Zr2AlN MAX phase by r2SCAN -> density ρ 5.66 g/cc, decomposition energy (negative if stable) 51 meV atom⁻¹, cohesive energy (E_coh) 6.14 eV/atom, DOS(EF) 0.37 per eV per atom
GaSnO3Cl (R-3) by r2SCAN+rVV10 -> density ρ 3.80 g/cc, decomposition energy (negative if stable) 110 meV atom⁻¹, cohesive energy (E_coh) 4.49 eV/atom
LiSrHfPd (P4/nmm) by r2SCAN -> density ρ 6.46 g/cc, cohesive energy (E_coh) 3.77 eV/atom, DOS(EF) 0.451 per eV per atom
DyMgPd (P-62m) by r2SCAN -> density ρ 7.59 g/cc, decomposition energy (negative if stable) -14 meV atom⁻¹, DOS(EF) 0.76 per eV per atom
ordered Hg0.5Zn0.5 (R-3m) by r2SCAN+rVV10 -> density ρ 11.58 g/cc, cohesive energy (E_coh) 1.10 eV/atom, DOS(EF) 0.319 per eV per atom
Hf5Sn2N4 (P-3m1) by r2SCAN -> density ρ 12.24 g/cc, cohesive energy (E_coh) 6.59 eV/atom, DOS(EF) 0.369 per eV per atom
BaCu4S3 (Cmcm) by r2SCAN -> density ρ 5.64 g/cc, decomposition energy (negative if stable) 9 meV atom⁻¹, cohesive energy (E_coh) 4.09 eV/atom
Ti5Si2C4 (P-3m1), no spin by r2SCAN -> density ρ 4.50 g/cc, cohesive energy (E_coh) 6.49 eV/atom, DOS(EF) 0.211 per eV per atom
Ba2NiCu2N2 (Cmce) by r2SCAN -> density ρ 5.82 g/cc, cohesive energy (E_coh) 4.08 eV/atom, DOS(EF) 0.22 per eV per atom
PbZrS3 (Pnma) by r2SCAN -> density ρ 5.32 g/cc, decomposition energy (negative if stable) -17 meV atom⁻¹, cohesive energy (E_coh) 4.83 eV/atom
Tm3Cu4Ge4 (Immm) by r2SCAN -> density ρ 9.41 g/cc, decomposition energy (negative if stable) -36 meV atom⁻¹, DOS(EF) 0.19 per eV per atom
RbNaO (P4/nmm) by r2SCAN+rVV10 -> density ρ 3.96 g/cc, decomposition energy (negative if stable) -17 meV atom⁻¹, cohesive energy (E_coh) 2.87 eV/atom